Computed values

[DFT-PBEsol] Rh3Co2 (Cmmm): calculated band gap = 0.00 eV
[DFT-HSE06] FeIr4In3 (P4/mmm), +2.4% biaxial strain in the (001) plane: net magnetic moment μ = 0.61 Bohr magnetons per atom
[HISS] Al3Mo2Cu (P4/mmm), on the lattice of Ti3Mo2Cu: calculated band gap = 0.00 eV
[SG4] Ta4IrCu3 (Pmmm), +2.25% uniaxial strain along [010]: DOS near EF (about ±0.2 eV) = 0.733 states/eV per atom, energy relative to the unstrained structure = 2.355 meV atom⁻¹, stress along the uniaxial loading direction (positive for tension) = 2.553 GPa